formula & symmetry & functional & CIE L* & a* (CIELAB colour) & color parameter b* & CIE 1976 a,b chroma \\
\hline
tetragonal Pd2RhSrB & P4/mmm & DFT-r2SCAN & 81 & -3 & 6 & 6 \\
hexagonal NiZr6P2 & P-62m & DFT-r2SCAN & 79 & -2 & 4 & 4 \\
CrAl3 & I4/mmm & DFT-r2SCAN & 79 & 0.00 & -1 & 1 \\
NiPdRhS4 & Imma & DFT-r2SCAN & 73 & 2 & -2 & 3 \\
tetragonal PtPdBaSb2 & I4/mmm & r2SCAN+rVV10 & 73 & -2 & 4 & 4 \\
Mg3Pd4In & I4/mmm & DFT-r2SCAN & 82 & 3 & 16 & 17 \\
orthorhombic Zr5BaN7 & Cmcm & DFT-r2SCAN & 55 & -2 & -11 & 11 \\
tetragonal NiFe & I41/amd & DFT-r2SCAN & 84 & 0.00 & 5 & 5 \\
NbRh2Au & Pmmn & DFT-r2SCAN & 81 & 1 & -1 & 1 \\
monoclinic Al5Ag4 & C2/m & DFT-r2SCAN & 91 & 0.00 & 6 & 6 \\
hexagonal Al3PdNi2Zr3 & P-62m & DFT-r2SCAN & 81 & -1 & 2 & 2 \\
orthorhombic GaPtPd & Pnma & DFT-r2SCAN & 82 & 0.00 & 8 & 8 \\
orthorhombic Sn3Cd3La2 & Pmmm & DFT-r2SCAN & 86 & 1 & 5 & 5 \\
hexagonal Sn2Rh4SrBa & P-6m2 & DFT-r2SCAN & 74 & 4 & -1 & 4 \\
hexagonal Al3Cu2PdSc3 & P-62m & DFT-r2SCAN & 79 & -1 & 1 & 2 \\
B2 MgHo & - & DFT-r2SCAN & 79 & 2 & -1 & 2 \\
orthorhombic Ga5ZnIr6 & Immm & DFT-r2SCAN & 74 & 1 & 1 & 2 \\
La5As4Te & C2/m & r2SCAN+rVV10 & 64 & 2 & 1 & 2 \\
tetragonal AgYAs2 & I4/mmm & DFT-r2SCAN & 73 & 3 & 2 & 3 \\
hexagonal Lu2CTe & P63/mmc & DFT-r2SCAN & 67 & -3 & 3 & 4 \\
B2 AlSc & - & DFT-r2SCAN & 82 & -1 & 5 & 5 \\
CaRh2Al9 & P6/mmm & DFT-r2SCAN & 82 & -1 & -3 & 3 \\
Y2ScP3 & P-3m1 & DFT-r2SCAN & 67 & 0.00 & 1 & 1 \\
tetragonal AlRu5Zr4 & P4/mmm & DFT-r2SCAN & 76 & 0.00 & -1 & 1 \\
Cu4AgZn8 & I4/mmm & DFT-r2SCAN & 89 & 1 & 0.00 & 1 \\
tetragonal AuPd6Hf & P4/mmm & DFT-r2SCAN & 79 & -2 & -5 & 5 \\
BaPt2SnSb & P4/nmm & DFT-r2SCAN & 78 & -4 & 20 & 20 \\
Ga17Al12 & I-43m & DFT-r2SCAN & 97 & 0.00 & 0.00 & 0.00 \\
orthorhombic IrCaAs & Cmcm & DFT-r2SCAN & 78 & 1 & 5 & 5 \\
tetragonal Cu2SrGe2 & P4/nmm & DFT-r2SCAN & 80 & -1 & 32 & 32 \\
orthorhombic Ni4ZrSc2Ge4 & Immm & DFT-r2SCAN & 76 & -2 & 4 & 5 \\
rhombohedral Pd4Mg3As & R-3m & DFT-r2SCAN & 79 & 2 & 11 & 11 \\